First-principles data

CClU (C2/m, #12) was studied in r2SCAN+rVV10, where its ΔEf equals -1.2 eV/atom. Within DFT (r2SCAN), chromium aluminum carbide (Cr₃₆Al₁₇C₁₈) (P-6m2, #187) (non-spin-polarized) is found to have a ΔEf of 0.0 eV/atom. Within DFT (r2SCAN), the La-Au-Bi compound La₃Au₃Bi₄ (I-43d, #220) is found to have a ΔEf of -0.9 eV/atom. the La-Hf-Ir-Cu compound La₈Hf₁₅Ir₁₆Cu (P-4m2, #115) was studied in DFT-PBEsol, where its ΔEf equals -0.7 eV/atom.